r²SCAN, of the electrons alone, at long wavelengths predicts that CuK₂As in Cmcm has a birefringence magnitude of 0.545 and an index of refraction (n) of 2.448.

In the lab, BaB2O4 (beta, R3c) shows a size of the birefringence of 0.118. In the lab, BaB2O4 (β, R3c) shows a refractive index of 1.66 (single crystal). r²SCAN, of the electrons alone predicts that BaB₂O₄ (BBO) in C2 has a birefringence magnitude of 0.146 and an index of refraction (n) of 1.642.

r²SCAN, of the electrons alone predicts that Ta₂O₃Cl₄ in C2/m has a birefringence magnitude of 0.210 and an index of refraction (n) of 1.945.

HSE06, of the electrons alone, at long wavelengths gives YLiRb₂F₆ in Fm-3m a birefringence magnitude of 0.000 and an index of refraction (n) of 1.440.

r²SCAN, of the electrons alone, at long wavelengths predicts that KGe₅P₇ in Pmc2₁ has a birefringence magnitude of 0.942 and an index of refraction (n) of 2.626.

r²SCAN, of the electrons alone, at long wavelengths predicts that AgYTe₂ in P3m1 has a birefringence magnitude of 0.084 and an index of refraction (n) of 2.960.

r²SCAN, of the electrons alone, at long wavelengths predicts that MgSiF₆ (magnesium hexafluorosilicate) in R-3 has a birefringence magnitude of 0.002 and an index of refraction (n) of 1.387.

r²SCAN, of the electrons alone, at long wavelengths gives HgZnSiTe4 in I-4 a birefringence magnitude of 0.061 and an index of refraction (n) of 3.161.

r²SCAN, of the electrons alone, at long wavelengths gives BaAgP in P63/mmc a birefringence magnitude of 0.699 and an index of refraction (n) of 3.282.

r²SCAN, of the electrons alone, at long wavelengths predicts that ThPb₂S₄ in I-42d has a birefringence magnitude of 0.082 and an index of refraction (n) of 3.246.

Experimentally, AlNaSiO4 (carnegieite) has a size of the birefringence of 0.005 (at 589 nm). Experimentally, AlNaSiO4 (nepheline, P63) has a refractive index of 1.542 (at 589 nm). r²SCAN, of the electrons alone, at long wavelengths gives AlNaSiO₄ in Pc a birefringence magnitude of 0.007 and an index of refraction (n) of 1.519.

HSE06, of the electrons alone, at long wavelengths predicts that CaHgB4O8 in P-1 has a birefringence magnitude of 0.229 and an index of refraction (n) of 1.651.

Experimentally, LiScS2O8 (phase not stated) has a refractive index of 1.55 (single crystal, at 589 nm, greatest principal value). r²SCAN, of the electrons alone, at long wavelengths gives LiScS₂O₈ in R3 a birefringence magnitude of 0.037 and an index of refraction (n) of 1.581.

r²SCAN, of the electrons alone, at long wavelengths gives ZnCu₂Cl₄ in I-42m a birefringence magnitude of 0.011 and an index of refraction (n) of 1.931.

r²SCAN, of the electrons alone gives BiTlCs₂ in Fm-3m a birefringence magnitude of 0.000 and an index of refraction (n) of 5.212.

In the lab, CsCaCl3 (Pm-3m) shows a refractive index of 1.603 (at 589 nm). r²SCAN, of the electrons alone predicts that cubic perovskite cesium calcium chloride has a birefringence magnitude of 0.000 and an index of refraction (n) of 1.632.